Simulation summary

formula; space group; theory; remark; highest optical phonon frequency at Γ [cm^-1]
Zn2ZrF8; C2/m; PET-MAD-S 1.6 (machine-learned potential); without LO-TO splitting; 623
W2PtPd3; Pmm2; EAM (force field); without LO-TO splitting; 182
YbGa; Pm-3m; PBEsol; without LO-TO splitting; 136
RbLiSnF6; P312; PBEsol; without LO-TO splitting; 544
BaMgSnAs2; Cmc21; PET-OMat-S (machine-learned potential); without LO-TO splitting; 254
ZrNb2C2; Immm; PET-OMAD-S (machine-learned potential); without LO-TO splitting; 644
Hf6PtP2; P-62m; PBEsol; without LO-TO splitting; 293
Ca2Cu2Si; C2/c; PET-OMat-S (machine-learned potential); without LO-TO splitting; 276
Mg2PtSn; P63/mmc; PBEsol; without LO-TO splitting; 303
TiMnIrSn; F-43m; PBEsol; without LO-TO splitting; 240
SrRh2Sn2; I4/mmm; PET-OMat-S (machine-learned potential); without LO-TO splitting; 212
SrCoSeO6; P312; PBEsol; without LO-TO splitting; 704
TiRhZn; P-3m1; PET-MAD-S 1.6 (machine-learned potential); without LO-TO splitting; 256
V3PO7; R3m; PBEsol; without LO-TO splitting; 1071
Sc2CrH6; Fm-3m; PET-OMat-S+D3(BJ) (machine-learned potential); without LO-TO splitting; 1773
Sn3Ge5C2; Imm2; rev-vdW-DF2; without LO-TO splitting; 454
RhAsTe; P21/c; MACE-MPA-0 (machine-learned potential); without LO-TO splitting; 226
La3Pt3Ni; Imm2; PET-OMat-S (machine-learned potential); without LO-TO splitting; 210
NiPS; Pca21; MACE-MPA-0 (machine-learned potential); without LO-TO splitting; 377
MgRh4Ge6; I-42m; PET-OMAD-S (machine-learned potential); without LO-TO splitting; 301
ordered MgBr0.5I1.5; Pm; PET-MAD-S 1.6+D3(BJ) (machine-learned potential); without LO-TO splitting; 275
Na2BaSiSe4; I-42m; PET-OMat-S+D3(BJ) (machine-learned potential); without LO-TO splitting; 401
Ag2CrBr6; R-3; optB88-vdW; without LO-TO splitting; 238
BaCu2HfSe4; I222; PET-OMat-S (machine-learned potential); without LO-TO splitting; 272